Calculated properties

PBE predicts that a (101)-oriented surface of rutile GeO2 in P42/mnm (9.7 Å slab) has an E_vac − E_CBM of 5.83 eV.

LDA gives a 2D sheet of 3R-MoSSe (2L) (remark: doubtful) an E_vac − E_CBM of 4.91 eV.

HSE06@PBE predicts that a 2D sheet of PbSiAsSb in R3m (1-layer) (remark: doubtful) has an E_vac − E_CBM of 4.04 eV.

HSE06@PBE gives a sheet of 3R-MoS2 in R3m (3 layers) (remark: doubtful) an E_vac − E_CBM of 3.89 eV. Experimentally, MoS2 (P63/mmc) has an electron affinity of 4 eV.

PBEsol predicts that a 2D sheet of AlN has an E_vac − E_CBM of 2.44 eV.

PBEsol+U gives a 2D sheet of WCu2S4 an E_vac − E_CBM of 4.19 eV.

r2SCAN gives a (100)-oriented surface of BCT-ZnO (5.5 Å slab) an E_vac − E_CBM of 3.61 eV. As measured, ZnO (P63mc) has an electron affinity of 4.3 eV (quoted as conduction band energy).

PBE+D3 gives a 2D sheet of GaS in P63mc (1-layer) an E_vac − E_CBM of 3.75 eV.

PBE gives a neutral Se-on-Te antisite in a sheet of WSeTe (36-atom cell) (remark: doubtful) an E_vac − E_CBM of 3.35 eV.

rev-vdW-DF2 gives a (010)-oriented surface of LaBa2SbO6 in C2/m (6.1 Å slab) an E_vac − E_CBM of 3.14 eV.

r2SCAN gives the (11-20) surface of GaAlBAs3 in P3m1 (3.8 Å film) an E_vac − E_CBM of 3.81 eV.

PBE+D3 predicts that a (010)-oriented surface of AlIn2As2Sb in Imm2 (4.3 Å slab) has an E_vac − E_CBM of 3.49 eV.

PBE gives the (010) surface of FeSbS in P21/c (5.8 Å film) (remark: doubtful) an E_vac − E_CBM of 4.66 eV.

LDA predicts that a (10-10)-oriented surface of wurtzite CdTe in P63mc (7.9 Å slab) has an E_vac − E_CBM of 4.14 eV. As measured, CdTe (F-43m) has an electron affinity of 4.4 eV (approximate value).

PBE gives a (010)-oriented surface of ordered In0.5Ga0.5N in Pmc21 (11.7 Å slab) an E_vac − E_CBM of 4.54 eV.

PBEsol predicts that a (10-10)-oriented surface of wurtzite InN (12.4 Å slab) has an E_vac − E_CBM of 4.98 eV. In experiments on InN (P63mc), the electron affinity is 5.8 eV.